First-principles data

crystal	symmetry	case	theory	remark	result
a-Si:H with 10 at.% H (H12Si108 model)	-	reaction Si-Si + HBr → Si-Br + H-Si of one molecule with one Si-Si bond, lowest found in a search over such bonds	r2SCAN on r2SCAN+rVV10 geometries	the same calculation in r2SCAN+rVV10 missed its lab check on reaction energies; a learned potential made the glass; some cells of the glass have a lower form	energy of the product minus that of the free molecule plus the empty glass -1.28 eV
GaN	-	Sc substitutional on Ga complexed with a Mn substitutional on Ga, charge +1, spin 3/2, about Cs symmetry, nucleus: Mn with 4 N at 1.85 to 1.96 Å, part of the defect and with the most spin	PBEsol on HSE06 geometries	not checked against measurements	nuclear quadrupole coupling constant of ⁵⁵Mn -70.8 MHz
amorphous InGaZnO4 with 6.9 OH per nm²	-	band of the torsion of OH bonded to Ga (mixed with the bend of OH bonded to In and Zr; 2 modes per cell) at the reacting site after the step O-ZrCl3* + H2O → O-ZrCl2(OH)* + HCl (earlier: ZrCl4 binds at O-H and loses Cl as HCl), 1.2 nm² cell	r2SCAN+rVV10	one small patch, and a learned potential made the glass; other bonds also changed, which the equation doesn't show; the product may have lower forms	relative contribution of the named vibration to the band 39 %
sandwich of non-crystalline Al2O3 between tungsten (110) slabs enriched in oxygen by 6.2 atoms per nm²	-	O atom (bonded to 2 Al at 1.77 to 1.87 Å and 1 W at 2.53 Å; bonded to the added W; 4.6 Å into the amorphous Al2O3 from the electrode's outer plane) at W on Al's site (2.4 Å into the amorphous Al2O3 from the electrode's outer plane) in a stack	r2SCAN ΔSCF	atoms' shifts narrowly missed their lab check; one small model of the interface; the stack has a lower, rebuilt form; includes a wider rearrangement of the stack; the shift's zero is unsure by a few tenths of an eV	O 1s core-level shift relative to the mean binding energy 3 to 5.5 Å from the metal in defect-free amorphous Al2O3 -2.14 eV
Al2SbAs	#115	Sn substitutional on Sb, an ordered alloy	G0W0@r2SCAN + r2SCAN+rVV10 relaxation energies	spin-orbit coupling matters here, and is left out; not converged with the cell's size; not checked against measurements	transition level ε(0/-) measured from the VBM 0.65 eV
a 2-atom Co cluster on monolayer MoTe2	-	lowest form found, unreacted with the surface	r2SCAN+rVV10	this method missed its lab check; an atom lies within the surface; a much lower form may have been missed; rests on an intact structure that is metastable against reacting with the surface; the flat form isn't level; the reference is hcp Co, though this method puts fcc lower	energy per atom above the bulk-metal reference 1.85 eV
low quartz (SiO2)	-	S substitutional on O complexed with a N substitutional on O, charge 0, spin 1/2, about C1 symmetry, nucleus: Si with 3 O at 1.60 to 1.61 Å and 1 S at 2.09 Å, 4.33 Å from the atom with the most spin	DD-PBE0 on HSE06 geometries	the isotropic part lacks core polarization	isotropic HFCC of ²⁹Si -5.26 MHz; A_dip(²⁹Si) (A∥ = A_iso + 2A_dip) -1.18 MHz
TaSi2	P6222	interstitial C, under 1 bar each of CH4 and H2, if no compound forms	r2SCAN+rVV10 on rescaled r2SCAN geometries	not checked against measurements	log₁₀ solubility of C (C/host atomic ratio) at 100 °C -53.7; log₁₀ solubility of C (C/host atomic ratio) at 400 °C -27.6; log₁₀ solubility of C (C/host atomic ratio) at 800 °C -15.2